crystal	symmetry	case	functional	theoretical band gap [eV]	experiment
TiTaSb	I4/mmm	+5.4% shear strain between [001] and [110]	GGA-PBEsol	0.00	-
Zn4SSe2Te	P4/mmm	-	HSE06	0.00	-
VSb2	I4/mcm	-1% biaxial strain in the (110) plane	HSE06	0.00	-
GaAl3P2As2	Pmm2	at 3 GPa	rVV10	1.41	-
α-WCl6	-	at 4 GPa	HSE06+D3	2.36	-
NbW4Mo	C2/m	-	HSE06	0.00	-
BaSnO3	Cmcm	-	HSE06	3.60	BaSnO3 (perovskite, Pm-3m): band gap = 3.1 eV
Na4H2O2BrCl	Pm	-3% uniaxial strain along [010]	GGA-PBEsol	3.38	-